First-principles data

## monoclinic Mg-Cu-Ga compound Mg4Cu2Ga5 (P2/m, No. 10)
r2SCAN meta-GGA results
imaginary part of the interband dielectric function at 0.5 eV: 159
imaginary part of the interband dielectric function at 0.75 eV: 72
imaginary part of the interband dielectric function at 1 eV: 53
imaginary part of the interband dielectric function at 1.25 eV: 53
imaginary part of the interband dielectric function at 1.5 eV: 35
imaginary part of the interband dielectric function at 2 eV: 24

## tetragonal barium strontium bismuth fluoride Ba2Sr4Bi3F2 (I4/mmm, No. 139)
r2SCAN+rVV10 results
net μ_spin (SOC): 0.79 μB per formula unit

## monoclinic Ba4Ru3PoO12 (C2/m, No. 12)
r2SCAN meta-GGA results
conduction-band effective mass: 7.10 m_0

## hexagonal Lu-Ni compound LuNi5 (P6/mmm, No. 191)
r2SCAN meta-GGA results
11 component of the elastic stiffness tensor in Voigt notation: 277 GPa
12 component of the elastic stiffness tensor in Voigt notation: 123 GPa
13 component of the elastic stiffness tensor in Voigt notation: 104 GPa
33 component of the elastic stiffness tensor in Voigt notation: 341 GPa
44 component of the elastic stiffness tensor in Voigt notation: 78.6 GPa

## melilite-type Er2Be2GeO7
r2SCAN meta-GGA results
occupation n_2p per O atom: 5.0
band center ε_2p − E_VBM of occupied O states: -2.13 eV

## Pb2NpCl8 (C2/m)
r2SCAN+rVV10 results
effective hole mass 19° away from the [101] direction: 6.0 m_0
m*_h,b: 11 m_0
effective hole mass 18° away from the [10−1] direction: 14 m_0

## cubic titanium iridium aluminum carbide Ti3IrAl2C (Fd-3m, No. 227)
r2SCAN meta-GGA results
reflectance (λ = 450 nm): 46 %
reflectance (λ = 550 nm): 48 %
reflectance (λ = 633 nm): 49 %
reflectance (λ = 650 nm): 49 %

## ReO3-type WO3
HSE06 hybrid DFT results
computed minimum direct energy gap: 2.81 eV
computed E_g (with SOC): 1.52 eV
computed smallest direct gap including spin–orbit coupling (SOC): 2.52 eV
measured: WO3 (P21/c): smallest direct gap 3.5 eV (direct optical gap, photoelectrochemical); WO3 (phase not stated): band gap 2.7 eV (indirect, approximate)